Cd4LaLi (space group Pmma) was studied in vdW-DF2, where its D(E) averaged from about 0.4 eV below to about 0.4 eV above EF equals 0.582 states/eV per atom.